DFT results

When GaCu2Zr (Fm-3m) (-1.5% axial strain in the [111] direction) is calculated with DFT (PBEsol) (remark: without LO-TO splitting), the maximum zone-center phonon frequency (no LO-TO splitting) is 220 cm-1.